Calculated properties

formula  system  functional  remark  result
clean rutile TiO2(110) surface after O → 2 Br exchange at 5.2 O sites per nm²  1.15 nm² cell  r²SCAN+rVV10  a rebuilt layer, which a real surface needn't reach; sensitive to the slab's thickness  mean Bader charge before the modification (surface Ti bonded to 1 Br of the added atoms) 2.33 e; mean Bader charge after the modification (surface Ti bonded to 1 Br of the added atoms) 2.26 e; mean length of the intact back bonds to O before the modification (surface Ti bonded to 1 Br of the added atoms) 1.960 Å; mean length of the intact back bonds to O after the modification (surface Ti bonded to 1 Br of the added atoms) 1.921 Å
restructured a-Al2O3 with OH groups after adsorption of 7.2 HF molecules per nm²  1.11 nm² cell  r²SCAN+rVV10  a rebuilt layer, which a real surface needn't reach; one patch of a glass that a learned potential made  mean Bader charge before the modification (lifted surface Al bonded to 2 F of the added atoms) 2.59 e; mean Bader charge after the modification (lifted surface Al bonded to 2 F of the added atoms) 2.60 e; mean length of the intact back bonds to O before the modification (lifted surface Al bonded to 2 F of the added atoms) 1.934 Å; mean length of the intact back bonds to O after the modification (lifted surface Al bonded to 2 F of the added atoms) 1.796 Å
m-HfO2(-111), initially bare, θ(HCl) = 1.5 nm⁻²  1.31 nm² cell  r²SCAN+rVV10  -  mean Bader charge before the modification (surface Hf bonded to 1 Cl of the added atoms) 2.69 e; mean Bader charge after the modification (surface Hf bonded to 1 Cl of the added atoms) 2.69 e; mean length of the intact back bonds to O before the modification (surface Hf bonded to 1 Cl of the added atoms) 2.098 Å; mean length of the intact back bonds to O after the modification (surface Hf bonded to 1 Cl of the added atoms) 2.151 Å
initially clean amorphous InGaZnO4 after adsorption of 0.9 HF/nm²  1.16 nm² cell  r²SCAN+rVV10  one patch of a glass that a learned potential made  mean Bader charge before the modification (surface O bonded to 1 H of the added atoms) -1.19 e; mean Bader charge after the modification (surface O bonded to 1 H of the added atoms) -1.23 e; mean length of the intact back bonds to Ga, In before the modification (surface O bonded to 1 H of the added atoms) 1.888 Å; mean length of the intact back bonds to Ga, In after the modification (surface O bonded to 1 H of the added atoms) 2.033 Å
restructured clean β-Ga2O3(010) after a surface uptake of 5.1 HBr nm⁻²  1.37 nm² cell  r²SCAN+rVV10  a rebuilt layer, which a real surface needn't reach  mean Bader charge before the modification (surface O bonded to 1 H of the added atoms) -1.26 e; mean Bader charge after the modification (surface O bonded to 1 H of the added atoms) -1.28 e; mean length of the intact back bonds to Ga before the modification (surface O bonded to 1 H of the added atoms) 1.881 Å; mean length of the intact back bonds to Ga after the modification (surface O bonded to 1 H of the added atoms) 1.891 Å
initially bare (100)-oriented MgO after a surface uptake of 17.0 × 10¹⁴ HF/cm²  1.41 nm² cell  r²SCAN+rVV10  a rebuilt layer, which a real surface needn't reach  mean Bader charge before the modification (surface O bonded to 1 H of the added atoms) -1.74 e; mean Bader charge after the modification (surface O bonded to 1 H of the added atoms) -1.50 e; mean length of the intact back bonds to Mg before the modification (surface O bonded to 1 H of the added atoms) 2.101 Å; mean length of the intact back bonds to Mg after the modification (surface O bonded to 1 H of the added atoms) 2.088 Å
initially clean Si(100)-p(2×2) with buckled dimers after adsorption of 6.8 HCl molecules per nm²  1.18 nm² cell  r²SCAN+rVV10  a rebuilt layer, which a real surface needn't reach  mean Bader charge before the modification (lifted surface Si bonded to 3 Cl of the added atoms) 0.32 e; mean length of the intact back bonds to Si before the modification (lifted surface Si bonded to 3 Cl of the added atoms) 2.338 Å; mean length of the intact back bonds to Si after the modification (lifted surface Si bonded to 3 Cl of the added atoms) 2.342 Å
AlN(10-10), with one OH on each top Al and one H on each top N, after replacing 1.1 OH per nm² by Cl  0.93 nm² cell  r²SCAN+rVV10  the starting surface has a lower form  mean Bader charge before the modification (surface Al bonded to 1 Cl of the added atoms) 2.52 e; mean Bader charge after the modification (surface Al bonded to 1 Cl of the added atoms) 2.50 e; mean length of the intact back bonds to N before the modification (surface Al bonded to 1 Cl of the added atoms) 1.893 Å; mean length of the intact back bonds to N after the modification (surface Al bonded to 1 Cl of the added atoms) 1.882 Å
bixbyite-type In2O3(111) with 1.7 HCl per nm² adsorbed on the clean surface  1.78 nm² cell  r²SCAN+rVV10  -  mean Bader charge before the modification (surface O bonded to 1 H of the added atoms) -1.24 e; mean Bader charge after the modification (surface O bonded to 1 H of the added atoms) -1.26 e; mean length of the intact back bonds to In before the modification (surface O bonded to 1 H of the added atoms) 2.138 Å; mean length of the intact back bonds to In after the modification (surface O bonded to 1 H of the added atoms) 2.319 Å
initially bare Cu(111), after adsorbing 1.5 S per nm²  0.66 nm² cell  r²SCAN+rVV10  -  mean Bader charge before the modification (surface Cu bonded to 1 S of the added atoms) -0.03 e; mean Bader charge after the modification (surface Cu bonded to 1 S of the added atoms) 0.14 e; mean length of the intact back bonds to Cu before the modification (surface Cu bonded to 1 S of the added atoms) 2.513 Å; mean length of the intact back bonds to Cu after the modification (surface Cu bonded to 1 S of the added atoms) 2.549 Å
initially unpassivated aluminum (111) surface with hydrogen adsorbed to an areal density of 3.6 atoms/nm²  0.83 nm² cell  r²SCAN+rVV10  -  mean Bader charge before the modification (surface Al bonded to 1 H of the added atoms) 0.01 e; mean Bader charge after the modification (surface Al bonded to 1 H of the added atoms) 0.40 e; mean length of the intact back bonds to Al before the modification (surface Al bonded to 1 H of the added atoms) 2.833 Å; mean length of the intact back bonds to Al after the modification (surface Al bonded to 1 H of the added atoms) 2.854 Å
initially bare Pt(111), after adsorbing 11.2 O per nm²  0.80 nm² cell  r²SCAN+rVV10  a rebuilt layer, which a real surface needn't reach; r2SCAN+rVV10's magnetism here may be an artefact  mean Bader charge before the modification (lifted surface Pt bonded to 4 O of the added atoms) -0.06 e; mean Bader charge after the modification (lifted surface Pt bonded to 4 O of the added atoms) 1.13 e; mean length of the intact back bonds to Pt before the modification (lifted surface Pt bonded to 4 O of the added atoms) 2.776 Å; mean length of the intact back bonds to Pt after the modification (lifted surface Pt bonded to 4 O of the added atoms) 3.080 Å